First-principles data

a mean-field microkinetic model on rev-vdW-DF2 (worse than guessing on published processes) predicts that thermal ALD of IrAl on Al/Ir-terminated IrAl(110) from Ir(acac)(CO)2, then AlH3(N(CH3)3) (doses: 10 Pa for 2 s then 100 Pa for 10 s, with 5 s purges, acac: acetylacetonate) (remark: this model missed its lab check; growth from the precursor alone may be false; the model has no sink for the precursor's carbon, so any that stays limits growth; by-products leave only because the model's crowding weakens their binding; the cycles deposit an excess of the co-reactant's metal, off the film's composition, with solid C favoured; the co-reactant alone keeps depositing its own metal) has a net Al growth per cycle at 400 °C of 4.5e+06 atoms/nm² and a net Ir growth per cycle at 400 °C of 0.30 atoms/nm².

a mean-field microkinetic model on r2SCAN+rVV10//rev-vdW-DF2 (worse than guessing on published processes) gives thermal ALD of CuAl2 on Al-terminated θ-CuAl2(001) from Cu(hfac)2, then AlCl3, then H2 (doses: 10 Pa for 2 s then 100 Pa for 10 s then 100 Pa for 10 s, with 5 s purges, hfac: hexafluoroacetylacetonate) (remark: this model missed its lab check; the precursor already loosens a ligand as it lands; the model has no sink for the precursor's carbon, so any that stays limits growth; saturation is unsure, as dense layers rebuild the surface; no growth of CuAl2, with solid Al2O3 favoured; that may be false, as this functional puts deposition too far uphill) a net Al growth per cycle at 100 °C of 0.00 atoms/nm², a net Cu growth per cycle at 100 °C of 0.00 atoms/nm², a net Al growth per cycle at 300 °C of 0.00 atoms/nm², a net Cu growth per cycle at 300 °C of 0.00 atoms/nm², a net Al growth per cycle at 400 °C of 0.00 atoms/nm² and a net Cu growth per cycle at 400 °C of 0.00 atoms/nm².

a mean-field microkinetic model on RPBE//rev-vdW-DF2 (worse than guessing on published processes) predicts that thermal ALD of RhAl on Al/Rh-terminated RhAl(110) using sequential pulses of Rh(acac)(CO)2, AlCl3 and H2 (doses: 10 Pa for 2 s then 100 Pa for 10 s then 100 Pa for 10 s, with 5 s purges, acac: acetylacetonate) (remark: this model missed its lab check; the model has no sink for the precursor's carbon, so any that stays limits growth; saturation is unsure, as dense layers rebuild the surface; no growth of RhAl, with solid Al2O3 favoured; that may be false, as this functional puts deposition too far uphill) has a net Al growth per cycle at 200 °C of 0.0092 atoms/nm², a net Rh growth per cycle at 200 °C of 0.0092 atoms/nm², a net Al growth per cycle at 300 °C of 0.064 atoms/nm² and a net Rh growth per cycle at 300 °C of 0.064 atoms/nm².

a mean-field microkinetic model on optB88-vdW//rev-vdW-DF2 (worse than guessing on published processes) predicts that Al3Ti thermal ALD with alternating TiF4 and AlH(CH3)2 pulses, TiF4 first, on Al-terminated Al3Ti(110) (doses: 10 Pa for 2 s then 100 Pa for 10 s, with 5 s purges) (remark: this model missed its lab check; saturation is unsure, as dense layers rebuild the surface; the cycles deposit an excess of the co-reactant's metal, off the film's composition, with solid Al4C3 favoured; the co-reactant alone keeps depositing its own metal) has a net Al growth per cycle at 100 °C of 120 atoms/nm² and a net Ti growth per cycle at 100 °C of 1.5 atoms/nm².

a mean-field microkinetic model on RPBE//rev-vdW-DF2 (worse than guessing on published processes) gives thermal ALD of NiAl on Al/Ni-terminated NiAl(110) from Ni(CO)4, then Al(CH3)2Cl, then H2 (doses: 10 Pa for 2 s then 100 Pa for 10 s then 100 Pa for 10 s, with 5 s purges) (remark: this model missed its lab check; growth from the precursor alone may be false; the model has no sink for the precursor's carbon, so any that stays limits growth; no growth of NiAl; that may be false, as this functional puts deposition too far uphill) a net Al growth per cycle at 100 °C of 0.00 atoms/nm², a net Ni growth per cycle at 100 °C of 0.00 atoms/nm², a net Al growth per cycle at 400 °C of 0.00 atoms/nm² and a net Ni growth per cycle at 400 °C of 0.00 atoms/nm².

a mean-field microkinetic model on rev-vdW-DF2 (worse than guessing on published processes) gives CoCl2/AlH(CH3)2 thermal ALD of CoAl (CoCl2 dosed first) on Al/Co-terminated CoAl(110) (doses: 10 Pa for 2 s then 100 Pa for 10 s, with 5 s purges) (remark: this model missed its lab check; growth from the precursor alone may be false; unlimited, CVD-like growth from an endless supply of gas, off the film's composition, with solid C favoured; the co-reactant alone keeps depositing its own metal) a net Al growth per cycle at 400 °C of 720 atoms/nm² and a net Co growth per cycle at 400 °C of 9.5 atoms/nm².

a mean-field microkinetic model on r2SCAN+rVV10//rev-vdW-DF2 (worse than guessing on published processes) predicts that thermal ALD of RuAl on Al-terminated RuAl(100) from Ru(acac)3, then Al(CH3)3, then H2 (doses: 10 Pa for 2 s then 100 Pa for 10 s then 100 Pa for 10 s, with 5 s purges, acac: acetylacetonate) (remark: this model missed its lab check; the model has no sink for the precursor's carbon, so any that stays limits growth; saturation is unsure, as dense layers rebuild the surface; no growth of RuAl, with solid C favoured; that may be false, as this functional puts deposition too far uphill; not yet steady) has a net Al growth per cycle at 100 °C of 0.00 atoms/nm², a net Ru growth per cycle at 100 °C of 0.0072 atoms/nm², a net Al growth per cycle at 200 °C of 0.00 atoms/nm² and a net Ru growth per cycle at 200 °C of 0.00 atoms/nm².

a mean-field microkinetic model on rev-vdW-DF2 (worse than guessing on published processes) gives thermally driven ALD of Al3Ta on (110)-oriented, Al-terminated Al3Ta with Ta(CH3)3Cl2 pulsed first, Al(N(CH3)2)3 second and H2 third (doses: 10 Pa for 2 s then 100 Pa for 10 s then 100 Pa for 10 s, with 5 s purges) (remark: this model missed its lab check; growth from the precursor alone may be false; the model has no sink for the precursor's carbon, so any that stays limits growth; saturation is unsure, as dense layers rebuild the surface; self-limited growth, with solid AlN favoured) a net Al growth per cycle at 300 °C of 7.3 atoms/nm² and a net Ta growth per cycle at 300 °C of 2.4 atoms/nm².

a mean-field microkinetic model on rev-vdW-DF2 (worse than guessing on published processes) predicts that thermal Al3Sc ALD (substrate: Al/Sc-terminated Al3Sc(111), first pulse: ScBr3, second pulse: Al(CH3CH(CH2)CH3)3) (doses: 10 Pa for 2 s then 100 Pa for 10 s, with 5 s purges) (remark: this model missed its lab check; the cycles deposit an excess of the co-reactant's metal; the co-reactant alone keeps depositing its own metal; growth may be false, as a reactant would probably just condense) has a net Al growth per cycle at 200 °C of 210 atoms/nm² and a net Sc growth per cycle at 200 °C of 0.044 atoms/nm².

a mean-field microkinetic model on rev-vdW-DF2 (worse than guessing on published processes) predicts that thermal ALD of TiAl on the Al-terminated (110) face of γ-TiAl with Ti(C6H6)2 in the first half-cycle and AlH(CH3)2 in the second (doses: 10 Pa for 2 s then 100 Pa for 10 s, with 5 s purges) (remark: this model missed its lab check; the model has no sink for the precursor's carbon, so any that stays limits growth; saturation is unsure, as dense layers rebuild the surface; the cycles deposit an excess of the co-reactant's metal, with solid Al4C3 favoured; the co-reactant alone keeps depositing its own metal) has a net Al growth per cycle at 300 °C of 7.5 atoms/nm² and a net Ti growth per cycle at 300 °C of 0.00 atoms/nm².